First-principles data

With N12, we obtain for the Nb-V-Pt compound Nb3V3Pt2 [#155] a mean density of states in a window of roughly ±0.2 eV centred on EF of 1.522 states/eV per atom.